DFT results

Q: What does transition-state theory on RPBE//r2SCAN+rVV10 give for the etch step *In + *OH + HF(g) → *In-F + H2O(g) (HF turning OH into H2O, with its F going to In; once the site has reacted with 1 HF) on clean a-InGaZnO4 (A = 1.16 nm² per surface cell) (remark: not checked against measurements; one patch of a glass that a learned potential made; the products lie above the transition state)?
A: The log10 of the rate of crossing the barrier in s⁻¹ (from the gas at 1 Torr, per free site, 25 °C) is 0.7, the log10 of the rate of crossing the barrier in s⁻¹ (from the gas at 1 Torr, per free site, 250 °C) is 1.3, the log10 of the rate of crossing the barrier in s⁻¹ (from the gas at 1 Torr, per free site, 600 °C) is 1.7 and the log10 of the rate constant of crossing the barrier in s⁻¹ (from the adsorbed state, 25 °C) is 8.2.